{"formula": "monoclinic ordered Mg0.25Zn0.75Se0.25Te0.75(010)", "sg": "Cm, #8", "case": "10.7 Å thick film", "xc": "BEEF-vdW", "ionization potential [eV]": 5.65}
{"formula": "scheelite-type SrMoO4", "sg": "I41/a", "case": "H substituting for O, 6.25% H", "xc": "DFT-PBEsol", "net spin magnetization integrated over the cell [Bohr magnetons]": 1}
{"formula": "monoclinic SrRh2Bi2(100)", "sg": "P2_1/m, #11", "case": "9.6 Å thick film", "xc": "DFT-PBEsol", "workfunction [eV]": 3.85}
{"formula": "tetragonal RhPdAs(100)", "sg": "P4/nmm, #129", "case": "7.7 Å thick film", "xc": "hybrid DFT (HSE06)", "remark": "doubtful: it includes the strain energy of another functional's geometry", "surface energy γ [J/m2]": 1.38}